First-principles data

| Compound | Symmetry | Case | Theory | Remark | Result |
|---|---|---|---|---|---|
| vanadium nickel germanide VNiGe | Pnma | (010) slab, 7.2 Å thick film | HSE | - | density of states within about 0.2 eV of the Fermi level 0.304 states/eV per atom; spin polarisation near the Fermi level 18.80 %; largest spin moment on one atom 2.374 μB |
| Zr2AuAg intermetallic | P4mm | (110) slab, 9.8 Å thick film | HSE | - | calculated band gap 0.00 eV |
| copper mercury indium selenide CuHg2InSe4 | Cm | neutral Cu vacancy (V_{Cu}), cell size N_atoms = 32 | HSE | - | calculated widest gap near the Fermi level 0.368 eV; calculated gap between filled and empty levels 0.000 eV |
| CaMgLaAg | P4mm | (110) surface, 8.0 Å film | r²SCAN | - | work function 3.04 eV |
| yttrium nickel copper silicide YNiCuSi2 | I-4m2 | (100) slab, 9.8 Å thick film | r²SCAN | - | surface energy 1.88 J/m² |
| TiPtAu7 intermetallic | Imm2 | - | r²SCAN | - | mean distance from Au to its 12 nearest neighbours 2.908 Å |
| Pd5Sn | C2/m | (110) surface, 10.8 Å film | rev-vdW-DF2 | - | calculated band gap 0.00 eV |
| Zr2N2O | Immm | substitutional vanadium impurity at the Zr site, (100) biaxial strain ε∥ = +3% (ordered-cell indexing), 10% V | PBEsol+U | - | net spin moment of the cell 1 μB; largest spin moment on one atom 0.991 μB |
| In2SiO5 | P-1 | neutral O vacancy (site 9 of 10), 32-atom cell, from the pure elements | r²SCAN+D3(BJ)-ATM | - | formation energy 5.53 eV |
| hafnium titanium vanadium oxide HfTiV2O8 | Imm2 | - | HSE | - | largest spin moment on one atom 1.417 μB |
| rock-salt CrN | Fm-3m | Pd substituting for Cr, 1 in 16 | GGA-PBEsol | not the ground state; doubtful | net spin moment of the cell 29.78 μB |
| barium niobium oxide BaNb2O6 | Pbam | - | MACE-MPA-0+D3(BJ) (machine-learned potential) | - | formation energy -2.96 eV per atom |